Simulation summary

When CH2CH(CH)O on the (211) surface of rhodium is calculated with rev-vdW-DF2, the closest C(ads)–Rh(surf) contact is 2.03 angstrom, the closest O(ads)–Rh(surf) contact is 2.05 angstrom, the r_max(C–H), adsorbate-internal bonds is 1.11 angstrom, the longest C-C bond length in the adsorbate is 1.53 angstrom and the C-O bond length of the adsorbed species is 1.44 angstrom.